When a (0001)-oriented surface of D019 La$_3$Al (d$_{slab}$ = 10.7 Å) is calculated with r2SCAN+SOC, the surface energy is 0.85 J/m2.

When the (10-10) surface of FeCo5 in P-3m1 (13.6 Å film) is calculated with HSE12s (remark: doubtful: it includes the strain energy of another functional's geometry), the surface energy is 4.90 J/m2.

When Mg$_5$Rh$_4$Ga$_2$ in P$\bar{1}$, triclinic is calculated with PBEsol, the lowest optical phonon at the zone centre (negative if imaginary) is -55.80 cm⁻¹.

When MoW$_2$Ge$_3$Si$_3$ in Amm2, orthorhombic is calculated with N12 (remark: doubtful: it includes the strain energy of another functional's geometry), the energy of formation is -0.43 eV/atom.